Within HSE06 on r²SCAN geometries, an O atom (bonded to 1 In, 1 Ga and 1 Zn; 3.11 Å from the defect) at an O vacancy holding two H (charge +2; as one H on metal and a hydroxyl; the missing O was bonded to 3 In; nearest metals In at 2.0 Å, In at 2.1 Å, In at 2.3 Å, Zn at 3.1 Å and In at 3.2 Å) in amorphous InGaZnO4 (remark: such values missed their lab check; a learned potential made the glass) is found to have an electric quadrupole coupling constant C_Q of the O-17 nucleus of 4.72 MHz.